Q: What does DD-PBE0 on HSE06 geometries give for S on O's site next to a vacancy of O in β-Ga2O3 (C2/m) (charge +1, spin 1/2, on the O site with 3 Ga at a mean 1.91 Å and the O site with 3 Ga at a mean 1.91 Å, about C1 symmetry, nucleus: S with 3 Ga at 2.19 to 2.37 Å, part of the defect, 2.78 Å from the atom with the most spin) (remark: this charge is never the stable one)?
A: The ³³S nuclear quadrupole coupling constant is 6.27 MHz and the spin-up minus spin-down electron count in the atom's Voronoi cell is 0.074 electrons.

Q: What does r2SCAN on HSE06 geometries give for the S–S complex (S_C–S_C) in 4H-silicon carbide (4H polytype, charge +1, spin 1/2, on the hexagonal site of C and the quasi-cubic site of C, about Cs symmetry, nucleus: S with 4 Si at 2.17 to 2.55 Å, part of the defect, 3.36 Å from the atom with the most spin)?
A: The ³³S nuclear quadrupole coupling constant is 10.4 MHz and the spin-up minus spin-down electron count in the atom's Voronoi cell is 0.002 electrons.

Q: What does r2SCAN on HSE06 geometries give for the vacancy–S complex (v_Si–S_O) in alpha-quartz silicon dioxide (P3₂21) (charge -1, spin 1/2, about C1 symmetry, nucleus: S with 1 O at 1.63 Å and 1 Si at 2.26 Å, part of the defect and with the most spin) (remark: this charge is never the stable one)?
A: The ³³S nuclear quadrupole coupling constant is -44.1 MHz and the spin-up minus spin-down electron count in the atom's Voronoi cell is 0.557 electrons.

Q: What does HSE06 give for the vacancy–S complex (v_N–S_N) in wurtzite gallium(III) nitride (charge +1, spin 1/2, about C1 symmetry, nucleus: S with 4 Ga at 2.26 to 2.34 Å, part of the defect, 3.61 Å from the atom with the most spin)?
A: The ³³S nuclear quadrupole coupling constant is -3.39 MHz, the asymmetry parameter η is 0.32, the spin-up minus spin-down electron count in the atom's Voronoi cell is 0.000 electrons and the p-orbital spin population in the atom's PAW sphere is -0.002 electrons.

Task: estimate the PBEsol on HSE06 geometries result for the vacancy–S complex (v_B–S_N) in cubic boron nitride (charge -1, spin 1/2, about C3v symmetry, nucleus: S with 3 B at 1.84 Å, part of the defect and with the most spin).
Answer: ³³S nuclear quadrupole coupling constant -5.72 MHz and spin-up minus spin-down electron count in the atom's Voronoi cell 0.290 electrons

Q: What does PBEsol on HSE06 geometries give for the S–Ga complex (S_Si–Ga_Si) in diamond cubic silicon (Fd-3m) (charge 0, spin 1/2, about C3v symmetry, nucleus: S with 3 Si at 2.39 to 2.40 Å and 1 Ga at 2.59 Å, part of the defect, 2.39 Å from the atom with the most spin) (remark: probably depends on the cell's size)?
A: The ³³S nuclear quadrupole coupling constant is 12.2 MHz and the spin-up minus spin-down electron count in the atom's Voronoi cell is 0.045 electrons.

Q: What does DD-PBE0 on HSE06 geometries give for the S–Hf complex (S_N–Hf_Al) in wurtzite aluminum nitride (charge 0, spin 1, about C3v symmetry, nucleus: S with 3 Al at 2.19 Å and 1 Hf at 2.40 Å, part of the defect, 2.4 Å from the atom with the most spin)?
A: The ³³S nuclear quadrupole coupling constant is 2.61 MHz and the spin-up minus spin-down electron count in the atom's Voronoi cell is 0.176 electrons.

Task: estimate the PBEsol on HSE06 geometries result for the S–N complex (S_P–N_P) in cubic gallium(III) phosphide (charge 0, spin 1/2, about Cs symmetry, nucleus: S with 4 Ga at 2.40 to 2.59 Å, part of the defect, 2.59 Å from the atom with the most spin) (remark: this charge is never the stable one).
Answer: ³³S nuclear quadrupole coupling constant 5.17 MHz and spin-up minus spin-down electron count in the atom's Voronoi cell 0.050 electrons